Crystal	System	Theory	Remark	Result
Hf$_{0.5}$Zr$_{0.5}$O$_{2}$ (polar orthorhombic, Pca2_1) with Al on 6.25% of cation sites and O-site vacancies of which 1.56% of O sites are compensating and 3.12% uncompensated	unstressed, disorder represented by a single Hf$_{15}$Zr$_{15}$Al$_{2}$O$_{61}$ quasirandom cell	r²SCAN+rVV10	-	unit-cell volume per cation site 32.89 Å^3; avg. polar displacement of anions vs. ideal fluorite lattice sites 0.263 angstrom
polar orthorhombic (Pca21) HfO2 with Ce on 6.25% of the cation sites	(111) film at -1% biaxial strain, one quasi-random Hf30Ce2O64 cell, uniform polarization reversal with oxygen crossing the cation planes, through Pbcm	r²SCAN+rVV10	-	volume per cation at the transition state 32.68 Å^3; computed E$_{g}$ (at the transition state) 2.3 eV
Sm-substituted Pbca HfO$_{2}$ (antipolar orthorhombic), Sm/(all cations) = 12.5%, compensating O vacancy site fraction = 3.12%	unstressed, disorder represented by a single Hf$_{28}$Sm$_{4}$O$_{62}$ quasirandom cell	r²SCAN+rVV10	-	unit-cell volume per cation site 33.99 Å^3
non-polar orthorhombic (Pbcn) HfO2 with Ta on 6.25% of the cation sites and N on 3.12% of the anion sites	stress-free, one quasi-random Hf30Ta2O62N2 cell	r²SCAN+rVV10	-	unit-cell volume per cation site 36.31 Å^3
Mg-Ta codoped zincblende AlN with 33.3% and 16.7% of the cations replaced, respectively	unstressed, disorder represented by a single Al$_{24}$Mg$_{16}$Ta$_{8}$N$_{48}$ quasirandom cell	r²SCAN+rVV10	-	unit-cell volume per cation site 23.58 Å^3
polar orthorhombic (Pca21) Hf0.5Zr0.5O2	(111) film at -3% biaxial strain, one quasi-random Hf16Zr16O64 cell, uniform polarization reversal through the tetragonal structure	r²SCAN+rVV10	the tetragonal structure is distorted	volume per cation at the transition state 33.08 Å^3; computed E$_{g}$ (at the transition state) 4.8 eV
HfO$_{2}$ with the monoclinic P21/c structure, Ba acceptors on 3.12% of the cation sublattice, O-site vacancies (1.56%) providing charge compensation	in-plane cell vectors of the polar phase's (001) plane scaled by +3% biaxial strain, own orientation of lowest energy, one special quasi-random Hf$_{31}$BaO$_{63}$ cell	r²SCAN+rVV10	-	unit-cell volume per cation site 35.08 Å^3; mean in-plane stress (tensile positive) 3.2 GPa
wz-Al$_{0.75}$Sc$_{0.25}$N with a cation-site Ga concentration of 16.7%	(0001) layer under equibiaxial strain of +2%, one Al$_{28}$Sc$_{12}$Ga$_{8}$N$_{48}$ special quasi-random cell, domain-wall-free polarity inversion through the h-BN-like layered structure	r²SCAN+rVV10	-	volume per cation at the transition state 20.92 Å^3; transition-state c/a ratio 1.354; computed E$_{g}$ (at the transition state) 2.2 eV
polar orthorhombic ZrO$_{2}$ (space group Pca2₁)	ε$_{xx}$ = ε$_{yy}$ = +2% referred to the polar phase's (001) plane, this phase's own lowest-energy orientation	r²SCAN+rVV10	-	unit-cell volume per cation site 34.69 Å^3; mean in-plane stress (tensile positive) 6.3 GPa
Y-substituted polar orthorhombic Hf$_{0.5}$Zr$_{0.5}$O$_{2}$ with Y on 6.25% of cation sites and 1.56% of the O sites vacant to compensate it	(001) epitaxial film, +3% biaxial strain, alloy modeled by one Hf$_{15}$Zr$_{15}$Y$_{2}$O$_{63}$ SQS, polarization reversal of 32 formula units along the lowest path found without constraints	r²SCAN+rVV10	-	volume per cation at the transition state 35.46 Å^3; computed E$_{g}$ (at the transition state) 3.9 eV